Computed values

We ran DFT (PBE) on Zr6Os7Si5 (zirconium osmium silicide) in P-62m and found that its formation energy is -0.74 eV/atom.

When HgMoO4 (mercury molybdenum oxide) in I41/a is calculated with HSEsol, the formation energy is -1.41 eV/atom.

When KNiAsO4 in R-3 is calculated with r2SCAN+rVV10, the magnetic moment is 0.00 μB/atom.

We ran DFT (r2SCAN) on La2CuBr (lanthanum copper bromide) in R-3m (without spin polarization) and found that its bulk modulus is 42 GPa.